Compound	Symmetry	System	Functional	Remark	Result
polar orthorhombic hafnium oxide	Pca2_1, No. 29	substitutional Ta impurity at the Hf site paired with a substitutional Y impurity at the Hf site, most stable configuration of each charge state	DD-r²SCAN	the supercell may bias an open shell's anisotropy; not checked against measurements	biaxial strain coefficient of the formation energy ((001) plane, tensile strain positive) in charge state +1, Fermi energy at the valence-band maximum -68 meV/%; strain derivative of the defect formation energy under uniaxial tension along [100], charge state +1, Fermi level at the VBM -17 meV/%
bixbyite yttrium oxide	-	substitutional Ca impurity at the Y site paired with a substitutional F impurity at the O site, most stable configuration of each charge state	HSEsol	the supercell may bias an open shell's anisotropy; not checked against measurements	lowest (most negative or least positive) strain derivative of the formation energy among defect orientations, (001) biaxial tension, charge state -1, Fermi level at the valence band maximum -52 meV/%; biaxial strain coefficient of the defect formation energy ((001) plane, tensile positive), highest value over all orientations, charge state -1, Fermi energy at the valence-band edge -38 meV/%; minimum ∂E_form/∂ε over orientations, uniaxial tension along [110] with lateral relaxation, charge state -1, Fermi level at Ev -30 meV/%; max ∂E_form/∂ε for [110] uniaxial stress, tension positive, maximum taken over orientations, charge state q = -1, εF = VBM -8 meV/%
α-alumina	-	substitutional Hf impurity at the Al site paired with H at an interstitial site, most stable configuration of each charge state	r²SCAN	the supercell may bias an open shell's anisotropy; not checked against measurements	biaxial strain coefficient of the formation energy ((001) plane, tensile strain positive) in charge state -1, Fermi energy at the valence-band maximum -592 meV/%; minimum ∂E_form/∂ε over orientations, uniaxial tension along [100] with lateral relaxation, charge state -1, Fermi level at Ev -243 meV/%; max ∂E_form/∂ε for [100] uniaxial stress, tension positive, maximum taken over orientations, charge state q = -1, εF = VBM -189 meV/%
monoclinic zirconia	P2_1/c, No. 14	substitutional C impurity at the O site paired with a substitutional Mg impurity at the Zr site, most stable configuration of each charge state	r²SCAN	the supercell may bias an open shell's anisotropy; not checked against measurements	dE_f/dε for biaxial strain in the (001) plane, tension positive, q = 0 1 meV/%; dE_f/dε (uniaxial stress ∥ [100], tensile ε > 0, q = 0) -74 meV/%
α-quartz silica	-	substitutional Hf impurity at the Si site paired with Cu at an interstitial site, most stable configuration of each charge state	HSE	the supercell may bias an open shell's anisotropy; not checked against measurements	biaxial strain coefficient of the formation energy ((001) plane, tensile strain positive) in charge state +2, Fermi energy at the valence-band maximum -87 meV/%; minimum ∂E_form/∂ε over orientations, uniaxial tension along [100] with lateral relaxation, charge state +2, Fermi level at Ev -109 meV/%; max ∂E_form/∂ε for [100] uniaxial stress, tension positive, maximum taken over orientations, charge state q = +2, εF = VBM 20 meV/%
beta-Ga2O3	C2/m	Li on Ga's site next to Sn on Ga's site, in its lowest form at each charge	HSE	the supercell may bias an open shell's anisotropy; not checked against measurements	dE_f/dε for biaxial strain in the (001) plane, tension positive, q = 0 -131 meV/%; dE_f/dε (uniaxial stress ∥ [100], tensile ε > 0, q = 0) -35 meV/%